compound	symmetry	method	remark	calculated gap between filled and empty bands at the mesh's k-points, which can be wider than the band gap (0 if under 0.1 eV) [eV]
IrCr₂O₆	P4₂/mnm, no. 136	r2SCAN meta-GGA	-	0.00
CdCo₂B₂O₇	R3c, no. 161	PBE+U	-	0.29
DyGdPt	Pnma, no. 62	PBE+U	4f levels left out	0.00
Ho₂Zr₇Co₂Ge₄	P4/mbm, no. 127	GGA-PBE	4f levels left out	0.00